First-principles data

Within r2SCAN, Cu2GeO5 (P1) is found to have a cell volume per atom of 12.6 Å3/atom. Within r2SCAN, ordered LaBeGe₀.₅Si₀.₅ (P6̄m2) is found to have a cell volume per atom of 20.6 Å3/atom. Within r²SCAN+rVV10, MgNiGe3As4 (P3m1) is found to have a cell volume per atom of 21.0 Å3/atom. Ag1 Ga4 P3 Se2 (P2) was studied in r²SCAN+rVV10, where its cell volume per atom equals 21.7 Å3/atom. Within r2SCAN, N3 O6 Rh1 (R3̄) is found to have a cell volume per atom of 13.9 Å3/atom. Al1 N4 Y3 (Pca2₁) was studied in r2SCAN, where its cell volume per atom equals 13.8 Å3/atom. Ir1 Sn1 Zr2 (P2₁/c) was studied in r2SCAN, where its cell volume per atom equals 21.1 Å3/atom. Within r2SCAN, Ba3 O6 Ru1 (P2₁/c) is found to have a cell volume per atom of 16.7 Å3/atom.